Compound; Space group; Case; Method; Remark; Result
TiWO₅; Amm2; -2% biaxial strain in the (010) plane; r²SCAN; -; volume 12.6 Å³/atom
C₃₄H₄₂N₆NiS₄; P-1; at 3 GPa; DD-r²SCANH; -; calculated band gap 2.04 eV
TiFe2Ga; Fm-3m; -0.75% biaxial strain in the (001) plane; r²SCAN; doubtful: the cells may differ in a second way, such as a distortion that only some of them made, so their differences needn't come from the stated change; density of states within about 0.2 eV of the Fermi level 0.788 states/eV per atom
Pb₆Se₅S; P-62m; -; HSE06; -; calculated smallest direct gap 0.209 eV
Hg₂Cd₄S₃Se₃; P3m1; -0.8% biaxial strain in the (0001) plane; GW (G0W0@r²SCAN); -; calculated smallest direct gap 0.798 eV
Ca₃Mn₂FeO₉; P3m1; on the lattice of Sr3Mn2FeO9; HSE06; -; largest spin moment on one atom 3.649 μB
SnGeSSe; P2₁/m; -; rev-vdW-DF2; -; energy of formation -0.45 eV/atom
ZrPtS4; I41md; -; r²SCAN-L; -; density of states within about 0.4 eV of the Fermi level 0.395 states/eV per atom